Au in Fm-3m, #225, diffusion of the Ta(Au)-V(Au) complex, path: the lowest for long-range travel by DFT (PBEsol) (remark: this method missed its lab check) -> ΔVm (> 0 if the migration barrier rises under compression) 3.1 Å3, dE_m/dε for in-plane biaxial strain, (111) plane (ε > 0 in tension, min. over orientations) -42 meV/%, dE_m/dε for in-plane biaxial strain, (111) plane (ε > 0 in tension, max. over orientations) 0 meV/%, lowest (signed) strain coefficient of the migration energy among orientations, under uniaxial tension along [100] -78 meV/%, highest change in migration barrier per unit tensile strain over all orientations, uniaxial stress along [100] 35 meV/%
θ-Al2O3 in C2/m, Ta migration by the interstitial mechanism, path: the lowest for long-range travel along one line, charge +2 by HSE06 hybrid DFT (remark: a rival form or path lies close; not checked against measurements) -> ΔVm (> 0 if the migration barrier rises under compression) 0.5 Å3
C-type Y2O3, diffusion of the Ga(Y)-V(Y) complex, path: the lowest for long-range travel, charge -3 by r2SCAN meta-GGA (remark: a rival form or path lies close; not checked against measurements) -> ΔVm (> 0 if the migration barrier rises under compression) 8.8 Å3, dE_m/dε for in-plane biaxial strain, (001) plane (ε > 0 in tension, min. over orientations) -151 meV/%, dE_m/dε for in-plane biaxial strain, (001) plane (ε > 0 in tension, max. over orientations) 53 meV/%, lowest (signed) strain coefficient of the migration energy among orientations, under uniaxial tension along [110] -83 meV/%, highest change in migration barrier per unit tensile strain over all orientations, uniaxial stress along [110] 126 meV/%
zincblende GaAs in F-43m, #216, N hopping between interstitial positions, path: the lowest for long-range travel, charge -1 by HSE06 hybrid DFT (remark: the same calculation in r2SCAN missed its lab check) -> ΔVm (> 0 if the migration barrier rises under compression) 3.5 Å3, dE_m/dε for in-plane biaxial strain, (001) plane (ε > 0 in tension, min. over orientations) -35 meV/%, dE_m/dε for in-plane biaxial strain, (001) plane (ε > 0 in tension, max. over orientations) 16 meV/%, lowest (signed) strain coefficient of the migration energy among orientations, under uniaxial tension along [110] -34 meV/%, highest change in migration barrier per unit tensile strain over all orientations, uniaxial stress along [110] 49 meV/%